PBEsol+DMFT run on Ni6In2SnSb in P-6m2 finished: long-time d-shell moment in the paramagnet (maximum over sites) = 0.091 μ_B, largest instantaneous d-shell magnetic moment = 0.988 μ_B, quasiparticle mass enhancement = 1.397
PBEsol+DMFT run on MgMnIn4Se8 in R3m (remark: not the ground state) finished: long-time d-shell moment in the paramagnet (maximum over sites) = 4.437 μ_B, largest instantaneous d-shell magnetic moment = 4.484 μ_B